| Formula | Symmetry | Theory | Remark | Result |
|---|---|---|---|---|
| Ag$_{5}$Cu$_{2}$Au | Pmm2, no. 25 | mBEEF | doubtful: it includes the strain energy of another functional's geometry | mixing enthalpy with respect to Pmm2 Ag$_{5}$Cu$_{3}$ and Pmm2 Ag$_{5}$Au$_{3}$ -20.19 meV per atom |
| PtSbSe | P2$_{1}$3, no. 198 | HSE06 | doubtful: it includes the strain energy of another functional's geometry | heat of formation -0.51 eV per atom |